First-principles data

At the hybrid DFT (HSE06) level, the (10-1) surface of Ca2MgSi2O7 (P21/c) (ending in half a plane of O over Ca, half a plane of O and Mg, from the bulk band edges) shows a valence band maximum below the vacuum level of 6.62 eV.

According to hybrid DFT (HSE06), NdCuW₂O₈(0 0 1) (P-1, no. 2) (terminated by half a layer of Cu over O, from the bulk band edges) (remark: 4f levels left out) has a valence band maximum below the vacuum level of 7.01 eV.